First-principles data

Compound; System; Method; Remark; Shortest edge of the pseudocubic cell [Å]; Middle edge of the pseudocubic cell [Å]; Longest edge of the pseudocubic cell [Å]
P42/nmc tetragonal HfO2 containing 3.12% lutetium and 3.12% tantalum on the metal sites; σ = 0, single SQS configuration, Hf30LuTaO64; r2SCAN+rVV10; not checked against measurements; 5.052; 5.053; 5.180
Sr-substituted m-phase Hf0.5Zr0.5O2 (P21/c) with a Sr cation fraction of 6.25% and a compensating O-vacancy fraction of 3.12%; σ = 0, single SQS configuration, Hf15Zr15Sr2O62; PBEsol; not checked against measurements; 5.120; 5.231; 5.298